formula & symmetry & theory & CBM effective mass [m0] \\
\hline
cubic NbCoPb & F$\bar{4}$3m, cubic & r²SCAN & 1.33 \\